Within GGA-PBEsol, diffusion of H along the coincidence interface between Ir(111) and Ti-terminated TiN(111) (surface cell ratio 16:13, misorientation 13.9°, ε1 = 0.8% and ε2 = 0.8% in TiN) (remark: the same calculation in r2SCAN missed its lab check; an idealized interface) is found to have a barrier to interstitial diffusion of H along [-101] of 0.50 eV and a barrier to interstitial diffusion of H along [1-21] of 0.50 eV.